Calculated properties

H-terminated Ge(111) (one H per surface Ge atom), etch step (*Ge)GeF3 + H2O(g) → *GeH + GeF3(OH)(g) (H2O breaking the last Ge-Ge back bond; once the site has reacted with 2 HF), supercell cross-section 1.25 nm² by r2SCAN+rVV10 (remark: may include the relief of strain in an etched pit) → interatomic distance between the newly bonded Ge and H atoms in the product 1.53 Å